First-principles data

[PBEsol] KAg3ZrSe4 (P-43m): ν_H = 0.455
[HSE06] Sc3MnNi2 (110) surface (P4/mmm), thickness t = 8.8 Å (remark: doubtful: it includes the strain energy of another functional's geometry): surface energy per unit area = 1.39 J/m2
[HSE06] BaScSi (P4/nmm) (remark: doubtful: it includes the strain energy of another functional's geometry): formation energy from the elements = -0.54 eV atom⁻¹
[HSE06] NaBGeO4 (100) surface (I-4), thickness t = 7.2 Å: ionization energy = 6.08 eV
[PBEsol] Hf2Nb2CN2 (Imm2), Ta_Nb (5-fold site), 10% Ta substitution: mean density of states in a window of roughly ±0.4 eV centred on E_F = 0.412 states/eV per atom
[BEEF-vdW] Fe2PtNiN (P4/mmm), Co_Fe, 1 out of 12: mean density of states in a window of roughly ±0.4 eV centred on E_F = 0.843 states/eV per atom, spin polarization near the Fermi level = -62.72 %, net μ_spin per cell = 36.48 Bohr magnetons, largest atomic spin magnetic moment = 2.701 Bohr magnetons
[OFR2] ordered NbAs0.125P0.875 (Cmm2), neutral As_Nb (site 2 of 5), 32-atom simulation cell: mean density of states in a window of roughly ±0.4 eV centred on E_F = 0.367 states/eV per atom
[SOGGA] Ta2Mo5 (101) surface (I4/mmm), thickness t = 9.4 Å: calculated band-gap energy = 0.00 eV
[HSE06] Co4Pd (R-3m) (remark: doubtful: it includes the strain energy of another functional's geometry): formation energy from the elements = -0.08 eV atom⁻¹
[SevenNet-l3i5 (machine-learned potential)] HfFe4Pt (F-43m), neutral V_Hf, 24-atom simulation cell, with respect to the elemental phases: formation energy E_f = 2.99 eV
[SevenNet-l3i5 (machine-learned potential)] Ba4FeCuO4F4 (Cmmm): bulk elastic modulus = 74 GPa
[PBEsol] stannous sulfide (001) surface (P4/nmm), thickness t = 11.5 Å (remark: doubtful: the reference from which the result counts may be unsound): surface energy per unit area = 0.13 J/m2
[SOGGA] NbAu4 (101) surface (I4/mmm), thickness t = 5.7 Å: workfunction = 4.75 eV
[PBEsol] Ca4Ag3Ge (R-3m), Bi substituting for Ge, 1 in 4: mean density of states in a window of roughly ±0.4 eV centred on E_F = 0.460 states/eV per atom
[r²SCAN+SOC] Ti3Ir2Zn3 (10-10) surface (P-62m), thickness t = 18.1 Å: workfunction = 4.15 eV
[TM] ZrSn4S10, Cl_S (site 2 of 5) in a sheet, 1 out of 20 (remark: doubtful: it includes the strain energy of another functional's geometry): substitution energy = -0.58 eV
[r²SCAN+SOC] Ba4AgGe (001) surface (C2/c), thickness t = 12.3 Å: workfunction = 2.25 eV
[EAM (force field)] Co2NiCu (P3m1): G_VRH = 66.43 GPa, E_Hill = 174.6 GPa, elastic modulus C11 = 260.7 GPa, elastic modulus C12 = 133.3 GPa, elastic modulus C13 = 84.48 GPa, elastic modulus C33 = 284.1 GPa
[r2SCAN] InB4Sb5 (Cm), neutral Sb vacancy (next to 2 B), 30-atom cell: mean density of states in a window of roughly ±0.4 eV centred on E_F = 0.136 states/eV per atom
[HSE06] LiLa2FeO6 (R-3), Cu_Fe, 1 out of 4 (remark: not the ground state): calculated widest DOS gap near the Fermi level E_F = 1.729 eV, calculated occupied-unoccupied gap = 1.729 eV, net μ_spin per cell = 9 Bohr magnetons, largest atomic spin magnetic moment = 2.787 Bohr magnetons
[HSE06] ordered Ga0.875Al0.125As0.875Sb0.125 (R3m), neutral V_Ga (site 4 of 7), 48-atom simulation cell: calculated occupied-unoccupied gap = 0.000 eV
[r2SCAN] Y3Co2Sn3 (010) surface (C2/m), thickness t = 8.6 Å: surface energy per unit area = 1.54 J/m2
[vdW-DF3-opt1] RbPdF6 (11-20) surface (R-3m), thickness t = 3.9 Å: workfunction = 8.72 eV
[mBEEF] Ba3Mg2Zn (P4/mmm), neutral Zn interstitial, 24-atom cell: mean density of states in a window of roughly ±0.4 eV centred on E_F = 0.853 states/eV per atom